Relaxed structures from a DFT study of ZrCp(NMe2)3 adsorbed on amorphous Al2O3 with 7.2 F per nm²

They can include metastable forms and reference structures, such as a clean host or a free molecule. Learned potentials proposed many of the starting structures, and made any amorphous part.

A slab (Al72C11F16H35N3O106Zr), relaxed in r2SCAN+rVV10 with the first 104 atoms held:
244
Lattice="14.9465 0 0 -0.4733 14.8365 0 0 0 35" pbc="T T F"
H 10.179 3.767 5
H 2.469 11.185 5
H 1.038 0.044 5.199
H 8.275 7.462 5.199
H 3.041 3.541 5.731
H 10.277 10.959 5.731
O 0.355 0.411 5.761
O 10.582 3.503 5.829
O 7.592 7.829 5.761
O 2.872 10.921 5.829
H 12.92 3.476 6.071
H 5.21 10.895 6.071
O 3.419 3.941 6.52
O 10.655 11.36 6.52
H 5.532 0.909 6.611
H 12.769 8.327 6.611
O 12.959 4.206 6.703
H 6.51 6.627 6.696
O 5.249 11.624 6.703
H 13.746 14.045 6.696
O 0.907 3.279 6.923
O 9.609 5.759 6.856
O 8.144 10.697 6.923
O 1.899 13.177 6.856
O 2.869 1.349 7.008
O 5.553 1.782 7.013
O 10.105 8.767 7.008
O 12.79 9.2 7.013
O 9.796 0.95 7.106
Al 0.861 1.464 7.097
Al 9.611 2.621 7.104
O 7.967 3.343 7.13
Al 11.228 4.802 7.081
O 2.086 8.368 7.106
Al 8.097 8.883 7.097
Al 1.901 10.039 7.104
O 0.257 10.761 7.13
Al 3.518 12.22 7.081
O 6.423 5.827 7.281
O 13.659 13.245 7.281
Al 8.091 5.105 7.485
Al 0.382 12.523 7.485
Al 4.02 2.601 7.626
O 11.853 6.381 7.639
Al 11.257 10.019 7.626
O 4.143 13.8 7.639
O 14.057 1.818 7.656
O 6.348 9.236 7.656
Al 2.06 4.405 7.78
Al 10.14 7.227 7.85
Al 9.296 11.824 7.78
Al 2.43 14.646 7.85
Al 14.329 3.701 7.858
Al 6.62 11.12 7.858
O 3.364 5.818 8.201
O 10.601 13.236 8.201
Al 6.812 2.434 8.336
O 10.482 3.667 8.326
Al 14.049 9.853 8.336
O 2.772 11.086 8.326
Al 10.332 0.011 8.432
O 1.192 0.202 8.424
Al 2.622 7.429 8.432
O 8.428 7.62 8.424
O 5.396 3.583 8.509
O 0.506 5.039 8.528
Al 5.085 5.312 8.5
O 12.633 11.001 8.509
O 7.743 12.458 8.528
Al 12.322 12.73 8.5
O 2.82 3.28 8.972
O 10.057 10.698 8.972
Al 12.64 7.015 9.114
Al 4.93 14.433 9.114
O 6.635 0.832 9.174
Al 13.199 1.683 9.16
O 8.344 5.219 9.245
O 13.872 8.251 9.174
Al 5.489 9.102 9.16
O 0.634 12.637 9.245
O 11.574 0.961 9.329
O 3.864 8.38 9.329
O 13.266 3.426 9.36
O 5.556 10.844 9.36
O 3.74 0.205 9.503
O 10.977 7.623 9.503
O 8.234 2.634 9.619
O 0.524 10.053 9.619
Al 7.493 6.851 9.739
O 1.411 7.275 9.674
Al -0.216 14.27 9.739
O 8.648 14.694 9.674
Al 9.451 3.925 9.782
Al 1.741 11.344 9.782
O 5.783 6.028 9.955
O 13.02 13.446 9.955
O 13.334 5.786 10.122
O 5.624 13.205 10.122
Al 0.323 5.853 10.183
Al 7.559 13.271 10.183
O 14.385 0.993 10.252
O 6.675 8.411 10.252
Al 7.978 1.094 10.604
Al 0.268 8.512 10.604
Al 2.647 3.563 10.683
Al 12.523 4.33 10.686
Al 9.867 10.997 10.689
Al 4.802 11.754 10.684
O 10.74 4.413 10.887
O 3.013 11.849 10.879
Al 11.029 0.949 11.04
Al 10.115 7.737 11.044
Al 3.326 8.352 11.045
Al 2.893 0.3 11.051
O 1.101 4.442 11.208
O 8.536 6.927 11.228
O 8.332 11.883 11.232
O 0.827 14.35 11.227
O 9.53 1.724 11.533
O 2.757 1.997 11.471
O 1.826 9.127 11.53
O 9.982 9.43 11.475
O 12.348 2.013 11.66
O 3.978 4.261 11.659
Al 5.173 5.692 11.687
O -0.031 7.119 11.651
O 4.634 9.401 11.661
O 11.207 11.698 11.666
Al 12.425 13.108 11.686
O 7.208 14.54 11.659
Al 13.985 1.244 11.905
Al 6.265 8.664 11.908
O 3.695 6.887 11.983
O 10.944 14.324 11.968
O 11.18 6.815 12.108
O 3.487 14.23 12.117
O 5.404 1.917 12.327
O 6.653 4.774 12.322
O 12.614 9.357 12.313
O 13.912 12.189 12.331
O 4.99 11.928 12.449
O 12.685 4.55 12.505
O 6.188 7.081 12.589
O 13.433 14.498 12.587
Al 10.845 5.01 12.694
Al 7.778 6.258 12.748
Al 3.235 12.442 12.728
Al 0.092 13.674 12.749
Al 3.737 2.801 12.933
F 9.086 5.009 12.923
Al 10.951 10.25 12.945
O 14.392 2.575 12.952
Al 0.694 3.864 12.954
O 6.697 9.973 12.96
Al 7.883 11.303 12.991
F 1.433 12.472 12.971
Al 6.387 3.206 13.055
Al 13.626 10.616 13.053
Al 4.894 0.421 13.23
Al 12.1 7.884 13.211
Al 9.4 2.156 13.276
Al 1.71 9.588 13.266
Al 4.814 10.317 13.329
Al 12.506 2.835 13.366
Al 0.221 7.045 13.389
Al 7.432 14.403 13.394
O 10.755 3.232 13.479
O 3.044 10.672 13.486
O 7.793 2.483 13.646
O 0.063 9.799 13.575
O 2.085 3.128 13.675
Al 3.456 7.198 13.728
O 9.3 10.559 13.689
Al 10.665 14.6 13.7
O 9.487 0.383 13.839
O 0.052 5.286 13.778
O 1.796 7.814 13.863
O 7.293 12.7 13.902
O 8.671 7.192 14.048
O 13.491 7.168 14.025
O 0.952 14.638 14.046
O 3.677 1.346 14.08
F 4.997 3.629 14.063
Al 13.156 5.398 14.112
O 10.907 8.788 14.086
F 12.241 11.061 14.062
O 5.822 14.656 14.099
F 12.151 1.161 14.157
F 4.44 8.602 14.155
O 11.327 5.744 14.369
O 3.658 13.217 14.432
Al 1.982 1.483 14.649
F 11.059 13.312 14.632
F 3.833 5.902 14.652
Al 9.219 8.891 14.654
Al 5.519 12.951 14.739
F 13.03 3.776 14.86
F 5.28 11.143 14.851
Al 9.799 6.256 15.14
Al 2.078 13.687 15.123
F 0.843 2.025 15.737
F 9.044 4.957 15.846
F 8.099 9.423 15.77
F 1.323 12.405 15.849
H 7.177 2.637 15.914
H 4.864 1.277 15.967
H 10.539 1.432 16.061
F 9.986 7.621 16.148
F 2.72 0.215 16.158
H 7.722 12.033 16.407
H 9.835 13.835 16.495
H 9.267 2.537 16.603
N 5.871 13.08 16.646
C 5.431 1.602 16.822
C 6.63 2.344 16.797
H 6.373 10.997 16.834
C 9.871 1.68 16.894
H 4.117 11.89 17
C 6.816 11.978 17.011
N 9.057 0.542 17.261
H 3.903 13.633 17.266
C 4.601 12.8 17.372
C 9.409 14.188 17.44
H 10.522 1.983 17.726
Zr 7.168 0.095 17.843
H 8.83 13.356 17.858
C 7.016 2.594 18.135
H 7.076 12.035 18.073
H 10.236 14.378 18.136
C 5.064 1.406 18.177
H 7.897 3.132 18.449
H 4.795 12.645 18.438
H 4.175 0.895 18.516
C 6.043 2.022 18.989
N 6.843 14.161 19.754
H 8.945 14.22 19.947
H 6.056 2.042 20.068
H 4.753 14.175 20.078
C 8.055 14.016 20.539
C 5.686 13.996 20.615
H 8.145 12.999 20.947
H 5.641 12.977 21.024
H 8.058 14.709 21.393
H 5.718 14.689 21.469

A slab (Al72C11F16H35N3O106Zr), relaxed in r2SCAN+rVV10 with the first 104 atoms held:
244
Lattice="14.9465 0 0 -0.4733 14.8365 0 0 0 35" pbc="T T F"
H 10.179 3.767 5
H 2.469 11.185 5
H 1.038 0.044 5.199
H 8.275 7.462 5.199
H 3.041 3.541 5.731
H 10.277 10.959 5.731
O 0.355 0.411 5.761
O 10.582 3.503 5.829
O 7.592 7.829 5.761
O 2.872 10.921 5.829
H 12.92 3.476 6.071
H 5.21 10.895 6.071
O 3.419 3.941 6.52
O 10.655 11.36 6.52
H 5.532 0.909 6.611
H 12.769 8.327 6.611
O 12.959 4.206 6.703
H 6.51 6.627 6.696
O 5.249 11.624 6.703
H 13.746 14.045 6.696
O 0.907 3.279 6.923
O 9.609 5.759 6.856
O 8.144 10.697 6.923
O 1.899 13.177 6.856
O 2.869 1.349 7.008
O 5.553 1.782 7.013
O 10.105 8.767 7.008
O 12.79 9.2 7.013
O 9.796 0.95 7.106
Al 0.861 1.464 7.097
Al 9.611 2.621 7.104
O 7.967 3.343 7.13
Al 11.228 4.802 7.081
O 2.086 8.368 7.106
Al 8.097 8.883 7.097
Al 1.901 10.039 7.104
O 0.257 10.761 7.13
Al 3.518 12.22 7.081
O 6.423 5.827 7.281
O 13.659 13.245 7.281
Al 8.091 5.105 7.485
Al 0.382 12.523 7.485
Al 4.02 2.601 7.626
O 11.853 6.381 7.639
Al 11.257 10.019 7.626
O 4.143 13.8 7.639
O 14.057 1.818 7.656
O 6.348 9.236 7.656
Al 2.06 4.405 7.78
Al 10.14 7.227 7.85
Al 9.296 11.824 7.78
Al 2.43 14.646 7.85
Al 14.329 3.701 7.858
Al 6.62 11.12 7.858
O 3.364 5.818 8.201
O 10.601 13.236 8.201
Al 6.812 2.434 8.336
O 10.482 3.667 8.326
Al 14.049 9.853 8.336
O 2.772 11.086 8.326
Al 10.332 0.011 8.432
O 1.192 0.202 8.424
Al 2.622 7.429 8.432
O 8.428 7.62 8.424
O 5.396 3.583 8.509
O 0.506 5.039 8.528
Al 5.085 5.312 8.5
O 12.633 11.001 8.509
O 7.743 12.458 8.528
Al 12.322 12.73 8.5
O 2.82 3.28 8.972
O 10.057 10.698 8.972
Al 12.64 7.015 9.114
Al 4.93 14.433 9.114
O 6.635 0.832 9.174
Al 13.199 1.683 9.16
O 8.344 5.219 9.245
O 13.872 8.251 9.174
Al 5.489 9.102 9.16
O 0.634 12.637 9.245
O 11.574 0.961 9.329
O 3.864 8.38 9.329
O 13.266 3.426 9.36
O 5.556 10.844 9.36
O 3.74 0.205 9.503
O 10.977 7.623 9.503
O 8.234 2.634 9.619
O 0.524 10.053 9.619
Al 7.493 6.851 9.739
O 1.411 7.275 9.674
Al -0.216 14.27 9.739
O 8.648 14.694 9.674
Al 9.451 3.925 9.782
Al 1.741 11.344 9.782
O 5.783 6.028 9.955
O 13.02 13.446 9.955
O 13.334 5.786 10.122
O 5.624 13.205 10.122
Al 0.323 5.853 10.183
Al 7.559 13.271 10.183
O 14.385 0.993 10.252
O 6.675 8.411 10.252
Al 7.978 1.094 10.604
Al 0.268 8.512 10.604
Al 2.647 3.563 10.684
Al 12.523 4.33 10.688
Al 9.869 10.998 10.688
Al 4.803 11.754 10.685
O 10.74 4.417 10.886
O 3.015 11.853 10.879
Al 11.031 0.948 11.043
Al 10.115 7.739 11.044
Al 3.325 8.348 11.045
Al 2.899 0.301 11.055
O 1.101 4.442 11.208
O 8.536 6.929 11.227
O 8.332 11.883 11.231
O 0.831 14.351 11.225
O 9.53 1.73 11.525
O 2.763 1.998 11.473
O 1.827 9.127 11.529
O 9.983 9.432 11.476
O 12.348 2.015 11.662
O 3.98 4.262 11.656
Al 5.176 5.688 11.687
O -0.031 7.12 11.651
O 4.634 9.399 11.659
O 11.207 11.701 11.664
Al 12.425 13.113 11.687
O 7.202 14.539 11.654
Al 13.985 1.247 11.906
Al 6.265 8.66 11.907
O 3.695 6.885 11.986
O 10.948 14.327 11.98
O 11.181 6.819 12.109
O 3.492 14.238 12.129
O 5.41 1.921 12.347
O 6.658 4.773 12.324
O 12.616 9.362 12.315
O 13.913 12.194 12.329
O 12.685 4.552 12.505
O 4.992 11.928 12.453
O 6.187 7.079 12.589
O 13.435 14.502 12.589
Al 10.846 5.013 12.694
Al 7.78 6.26 12.749
Al 3.235 12.445 12.726
Al 0.094 13.679 12.747
Al 3.74 2.804 12.935
F 9.087 5.014 12.925
Al 10.953 10.254 12.945
O 14.391 2.576 12.955
Al 0.693 3.865 12.954
O 6.698 9.971 12.955
Al 7.885 11.298 12.986
F 1.433 12.475 12.971
Al 6.392 3.211 13.072
Al 13.627 10.622 13.053
Al 12.101 7.887 13.213
Al 4.894 0.427 13.258
Al 9.399 2.163 13.266
Al 1.709 9.589 13.265
Al 4.812 10.31 13.325
Al 12.503 2.835 13.372
Al 0.22 7.044 13.389
Al 7.427 14.397 13.385
O 10.754 3.237 13.473
O 3.045 10.671 13.484
O 0.063 9.805 13.576
O 7.795 2.484 13.664
O 2.086 3.132 13.673
Al 3.452 7.197 13.73
O 9.301 10.56 13.689
Al 10.659 14.604 13.717
O 9.479 0.387 13.811
O 0.052 5.287 13.779
O 1.793 7.816 13.863
O 7.293 12.693 13.903
O 8.672 7.202 14.045
O 13.491 7.171 14.026
O 0.955 14.645 14.042
O 3.685 1.363 14.098
F 4.993 3.657 14.06
Al 13.155 5.4 14.113
O 10.911 8.795 14.088
F 12.241 11.074 14.058
O 5.826 14.646 14.113
F 12.139 1.166 14.168
F 4.439 8.599 14.154
O 11.326 5.749 14.369
O 3.657 13.208 14.428
Al 1.992 1.487 14.657
F 3.822 5.915 14.677
Al 9.223 8.895 14.657
Al 5.514 12.931 14.72
F 10.995 13.311 14.663
F 5.29 11.12 14.85
F 13.029 3.78 14.861
Al 9.797 6.26 15.139
Al 2.078 13.688 15.115
H 8.25 1.505 15.801
F 0.872 2.041 15.758
F 9.024 4.977 15.844
F 8.106 9.439 15.774
F 1.325 12.406 15.843
H 8.787 13.83 16.027
F 2.722 0.216 16.146
F 9.982 7.632 16.143
H 6.359 2.402 16.288
H 4.6 2.429 16.382
H 7.596 11.863 16.403
N 5.797 12.99 16.642
C 8.614 1.028 16.699
C 8.647 14.55 16.819
C 5.518 2.399 16.979
H 4.018 11.824 16.953
H 6.258 10.941 17.083
C 6.738 11.922 17.068
H 3.821 13.585 17.168
C 4.491 12.739 17.321
H 5.555 3.324 17.573
N 5.532 1.223 17.83
C 8.61 1.613 17.986
H 3.442 1.269 18.12
H 7.117 12.103 18.091
Zr 6.447 14.596 18.114
H 8.279 2.614 18.218
C 8.977 14.329 18.178
H 4.625 12.616 18.405
H 9.388 13.419 18.59
C 4.364 1.239 18.709
C 9.138 0.665 18.898
H 4.331 0.35 19.341
H 4.376 2.124 19.361
H 9.272 0.809 19.959
H 6.178 11.851 20.03
N 6.112 13.955 20.045
H 6.562 1.186 20.48
C 6.203 12.686 20.732
C 6.567 0.219 20.995
H 7.128 12.602 21.322
H 5.362 12.557 21.428
H 5.666 0.186 21.623
H 7.441 0.2 21.662

A slab (Al72C11F16H35N3O106Zr), relaxed in r2SCAN+rVV10 with the first 104 atoms held:
244
Lattice="14.9465 0 0 -0.4733 14.8365 0 0 0 35" pbc="T T F"
H 10.179 3.767 5
H 2.469 11.185 5
H 1.038 0.044 5.199
H 8.275 7.462 5.199
H 3.041 3.541 5.731
H 10.277 10.959 5.731
O 0.355 0.411 5.761
O 10.582 3.503 5.829
O 7.592 7.829 5.761
O 2.872 10.921 5.829
H 12.92 3.476 6.071
H 5.21 10.895 6.071
O 3.419 3.941 6.52
O 10.655 11.36 6.52
H 5.532 0.909 6.611
H 12.769 8.327 6.611
O 12.959 4.206 6.703
H 6.51 6.627 6.696
O 5.249 11.624 6.703
H 13.746 14.045 6.696
O 0.907 3.279 6.923
O 9.609 5.759 6.856
O 8.144 10.697 6.923
O 1.899 13.177 6.856
O 2.869 1.349 7.008
O 5.553 1.782 7.013
O 10.105 8.767 7.008
O 12.79 9.2 7.013
O 9.796 0.95 7.106
Al 0.861 1.464 7.097
Al 9.611 2.621 7.104
O 7.967 3.343 7.13
Al 11.228 4.802 7.081
O 2.086 8.368 7.106
Al 8.097 8.883 7.097
Al 1.901 10.039 7.104
O 0.257 10.761 7.13
Al 3.518 12.22 7.081
O 6.423 5.827 7.281
O 13.659 13.245 7.281
Al 8.091 5.105 7.485
Al 0.382 12.523 7.485
Al 4.02 2.601 7.626
O 11.853 6.381 7.639
Al 11.257 10.019 7.626
O 4.143 13.8 7.639
O 14.057 1.818 7.656
O 6.348 9.236 7.656
Al 2.06 4.405 7.78
Al 10.14 7.227 7.85
Al 9.296 11.824 7.78
Al 2.43 14.646 7.85
Al 14.329 3.701 7.858
Al 6.62 11.12 7.858
O 3.364 5.818 8.201
O 10.601 13.236 8.201
Al 6.812 2.434 8.336
O 10.482 3.667 8.326
Al 14.049 9.853 8.336
O 2.772 11.086 8.326
Al 10.332 0.011 8.432
O 1.192 0.202 8.424
Al 2.622 7.429 8.432
O 8.428 7.62 8.424
O 5.396 3.583 8.509
O 0.506 5.039 8.528
Al 5.085 5.312 8.5
O 12.633 11.001 8.509
O 7.743 12.458 8.528
Al 12.322 12.73 8.5
O 2.82 3.28 8.972
O 10.057 10.698 8.972
Al 12.64 7.015 9.114
Al 4.93 14.433 9.114
O 6.635 0.832 9.174
Al 13.199 1.683 9.16
O 8.344 5.219 9.245
O 13.872 8.251 9.174
Al 5.489 9.102 9.16
O 0.634 12.637 9.245
O 11.574 0.961 9.329
O 3.864 8.38 9.329
O 13.266 3.426 9.36
O 5.556 10.844 9.36
O 3.74 0.205 9.503
O 10.977 7.623 9.503
O 8.234 2.634 9.619
O 0.524 10.053 9.619
Al 7.493 6.851 9.739
O 1.411 7.275 9.674
Al -0.216 14.27 9.739
O 8.648 14.694 9.674
Al 9.451 3.925 9.782
Al 1.741 11.344 9.782
O 5.783 6.028 9.955
O 13.02 13.446 9.955
O 13.334 5.786 10.122
O 5.624 13.205 10.122
Al 0.323 5.853 10.183
Al 7.559 13.271 10.183
O 14.385 0.993 10.252
O 6.675 8.411 10.252
Al 7.978 1.094 10.604
Al 0.268 8.512 10.604
Al 2.691 3.549 10.695
Al 12.52 4.331 10.683
Al 9.879 10.997 10.688
Al 4.793 11.756 10.687
O 10.742 4.412 10.885
O 3.005 11.829 10.887
Al 2.889 0.293 11.042
Al 11.03 0.941 11.047
Al 10.116 7.734 11.045
Al 3.32 8.357 11.045
O 1.127 4.436 11.199
O 8.534 6.929 11.228
O 8.345 11.876 11.221
O 0.827 14.355 11.234
O 9.533 1.716 11.535
O 2.744 1.987 11.52
O 1.815 9.124 11.541
O 10.007 9.428 11.469
O 7.214 14.53 11.649
O 12.35 2.013 11.671
O 3.957 4.248 11.724
Al 5.159 5.687 11.701
O -0.024 7.111 11.65
O 4.628 9.397 11.668
O 11.222 11.696 11.664
Al 12.438 13.105 11.697
Al 13.97 1.233 11.895
Al 6.258 8.66 11.906
O 3.685 6.888 11.976
O 3.545 14.209 12.013
O 10.968 14.328 11.991
O 11.196 6.812 12.095
O 5.461 1.932 12.196
O 12.656 9.354 12.313
O 13.922 12.203 12.345
O 6.631 4.782 12.352
O 4.989 11.924 12.448
O 12.698 4.539 12.5
O 6.178 7.083 12.592
O 13.458 14.509 12.618
Al 10.842 5.01 12.691
Al 7.773 6.261 12.754
Al 3.226 12.46 12.751
Al 0.125 13.691 12.783
O 14.434 2.558 12.928
Al 0.697 3.886 12.897
F 9.082 5.01 12.902
Al 10.966 10.247 12.941
Al 5.09 0.391 13
Al 3.681 2.676 13.03
Al 6.375 3.197 13.04
O 6.699 9.966 12.953
Al 7.899 11.28 12.981
F 1.433 12.504 12.988
Al 13.643 10.626 13.062
Al 12.115 7.881 13.201
Al 9.392 2.161 13.28
Al 1.715 9.592 13.275
Al 4.826 10.324 13.333
Al 12.495 2.833 13.385
Al 0.235 7.035 13.386
Al 7.497 14.358 13.379
O 10.75 3.24 13.473
O 3.049 10.675 13.498
O 7.784 2.484 13.625
O 0.087 9.858 13.639
Al 3.46 7.2 13.724
O 9.319 10.547 13.679
Al 10.69 14.606 13.733
O 1.971 3.016 13.767
O 0.069 5.277 13.767
O 9.511 0.389 13.851
O 1.797 7.814 13.866
O 7.323 12.672 13.869
O 3.873 1.145 14.03
O 8.682 7.198 14.034
O 13.509 7.166 14.019
O 5.89 14.641 14.025
F 4.956 3.515 14.072
Al 13.154 5.405 14.102
O 10.924 8.785 14.073
F 12.249 11.061 14.06
O 0.96 14.746 14.073
F 12.158 1.18 14.173
F 4.437 8.598 14.167
O 3.677 13.278 14.347
O 11.333 5.761 14.355
F 3.818 5.865 14.605
Al 1.188 1.622 14.657
Al 9.231 8.894 14.656
Al 5.498 12.961 14.709
F 11.085 13.326 14.669
F 13.02 3.8 14.851
F 5.298 11.152 14.858
Al 2.661 14.668 14.986
Al 9.806 6.273 15.135
F 14.722 1.911 15.468
F 8.066 9.422 15.728
H 2.989 11.193 15.731
F 9.053 4.982 15.834
F 2.278 1.24 15.952
F 9.981 7.661 16.125
H 7.872 12.547 16.27
H 7.622 0.065 16.444
H 5.909 0.457 16.59
N 5.851 13.198 16.576
F 3.198 14.229 16.592
C 2.889 11.139 16.802
H 6.782 11.292 16.851
C 7.024 12.351 16.936
C 6.206 14.595 16.917
H 1.119 12.436 17.198
H 4.597 9.843 17.4
C 1.9 11.791 17.574
C 3.739 10.435 17.687
H 3.85 1.245 17.964
H 7.333 12.56 17.958
H 6.352 14.704 18
Zr 4.117 12.919 18.209
C 2.139 11.502 18.933
C 3.498 0.995 18.962
H 2.406 1.125 18.97
C 3.277 10.665 19.005
H 5.91 10.426 19.276
N 3.417 14.49 19.347
N 5.583 12.488 19.626
H 3.919 1.729 19.664
H 7.321 11.306 19.848
H 1.564 11.867 19.771
H 3.709 10.273 19.912
C 6.228 11.227 19.941
H 7.275 13.636 20.189
H 5.72 14.489 20.28
C 6.206 13.527 20.433
C 3.048 14.245 20.729
H 1.96 14.319 20.876
H 6.022 10.921 20.978
H 3.37 13.253 21.053
H 3.987 0.144 21.4
H 6.152 13.278 21.503

The free adsorbate (C11H23N3Zr), relaxed in r2SCAN+rVV10:
38
C11H23N3Zr
Zr -0.154 0.242 -0.095
C -0.258 2.789 -0.159
C -1.16 2.354 0.839
C -2.227 1.68 0.195
C -1.985 1.707 -1.197
C -0.77 2.389 -1.417
H 0.667 3.321 0.01
H -1.052 2.5 1.903
H -3.069 1.216 0.689
H -2.607 1.267 -1.961
H -0.315 2.567 -2.379
C 2.738 -0.652 -0.321
N 1.809 0.368 -0.781
C 2.508 1.307 -1.63
H 3.13 -1.254 -1.156
H 3.606 -0.2 0.184
H 2.261 -1.329 0.391
H 2.931 0.812 -2.518
H 3.351 1.778 -1.1
H 1.846 2.099 -1.977
C -2.553 -1.625 -1.226
N -1.169 -1.357 -0.917
C -0.338 -2.49 -1.281
H -2.71 -1.788 -2.304
H -2.905 -2.533 -0.713
H -3.193 -0.801 -0.911
H -0.63 -3.397 -0.73
H -0.407 -2.72 -2.354
H 0.715 -2.297 -1.059
C 1.02 0.222 2.699
N 0.134 -0.499 1.81
C -0.606 -1.522 2.512
H 1.758 -0.45 3.163
H 0.476 0.72 3.518
H 1.579 0.989 2.153
H 0.07 -2.247 2.991
H -1.238 -1.101 3.311
H -1.252 -2.064 1.82
